DFT results

Crystal  Case  Functional  Remark  Thermochemical threshold at 0 K [eV]
gas-phase dissociative ionization e⁻ + Ru(CO)3(NMe3) → Ru(CO)2(NMe3) + CO⁺ + 2 e⁻  -  r²SCAN-D4//ωB97X-D3(BJ)  not checked against measurements  15.76
gas-phase dissociative electron attachment e⁻ + SiH3(hfac) → SiH3⁻ + hfac  hfac: hexafluoroacetylacetonato  r²SCAN-D4//ωB97X-D3(BJ)  not checked against measurements  2.59
gas-phase ion-pair formation e⁻ + TiMeF3 → TiF3⁻ + CH3⁺ + e⁻  -  ωB97M-V//ωB97X-D3(BJ)  not checked against measurements  11.05
OH⁻ formation from GaF(OH) by gas-phase DEA with loss of neutral GaF  -  B2GP-PLYP-D3(BJ)//ωB97X-D3(BJ)  not checked against measurements  0.19